{"compound": "W2N", "space_group": "P63/mmc", "experiment": "W2N (cubic, Fm-3m): density 17.8 g/cm³ (298 K)", "method": "r²SCAN", "a-axis length [Å]": 2.852, "cell length c [Å]": 10.32, "ρ [g/cc]": 17.44, "average nearest-neighbour interatomic distance [Å]": 2.180, "min. N–1NN distance [Å]": 2.180, "longest N bond length in the first coordination shell [Å]": 2.180}
{"compound": "Li4SrAs2", "space_group": "R-3m", "method": "PET-OMat-S (machine-learned potential)", "remark": "without LO-TO splitting", "highest phonon wavenumber at q = 0 (without LO–TO splitting) [cm-1]": 415}
{"compound": "TiNbGa2", "space_group": "P4/mmm", "method": "GGA-PBEsol", "C13 [GPa]": 124.3, "C33 [GPa]": 202.0, "C44 [GPa]": 113.8, "free-carrier plasma energy averaged over all directions [eV]": 5.097, "Drude plasma frequency for light polarized in the basal plane [eV]": 5.001, "ħω_p,c [eV]": 5.285}
{"compound": "beta-TeO3", "system": "+0.8% uniaxial strain along [0001]", "method": "G0W0+BSE", "refractive index at 589 nm including excitonic effects": 2.087}
{"compound": "HfZrTa2Si2", "space_group": "Cm", "method": "rMS-RPBEl", "electronic density of states near the Fermi level (within about 0.2 eV) [states/eV per atom]": 0.535}
{"compound": "CdMgZnSSe2", "space_group": "Cc", "system": "-1.5% uniaxial strain along [010]", "method": "r2SCAN+SOC", "theoretical bandgap [eV]": 2.10}
{"compound": "TiIrRhIn", "space_group": "I-4m2", "system": "+0.5% biaxial strain in the (001) plane", "method": "r²SCAN", "frequency of the lowest Γ-point optical mode (negative values denote imaginary frequencies) [cm-1]": 136.3}
{"compound": "In2GaAsBi2", "space_group": "Imm2", "system": "on the lattice of In2GaAsSb2", "method": "TASK", "electronic density of states near the Fermi level (within about 0.2 eV) [states/eV per atom]": 0.018}
{"compound": "CdB2SiO6", "space_group": "R-3", "method": "GGA-PBEsol", "bulk modulus B [GPa]": 171}
{"compound": "Hf4CF3", "space_group": "Pm-3m", "system": "on the lattice of Hf4CN3", "method": "HSE", "theoretical bandgap [eV]": 0.00}
{"compound": "TiCoSi", "space_group": "P-62m", "system": "+2.4% uniaxial strain along [11-20]", "method": "GGA-PBEsol", "V/N [Å3/atom]": 12.7}
{"compound": "Mg2Cd3HgSe6", "space_group": "P3m1", "method": "AM05", "heat of formation [eV atom⁻¹]": -0.72}
{"compound": "Sr2Cr3As2O2", "space_group": "I-4m2", "system": "at 8 GPa", "method": "GGA-PBEsol", "net spin moment [μB per atom]": 0.34}
{"compound": "Ge2Sn3S4Se6", "space_group": "P3m1", "method": "evGW0@r2SCAN", "theoretical bandgap [eV]": 0.77}
{"compound": "HfPdCuIn", "space_group": "Imm2", "method": "r2SCAN+SOC", "V/N [Å3/atom]": 16.8}
{"compound": "SrZrCo2", "space_group": "P4/mmm", "method": "MACE-MPA-0 (machine-learned potential)", "frequency of the lowest Γ-point optical mode (negative values denote imaginary frequencies) [cm-1]": 69.34}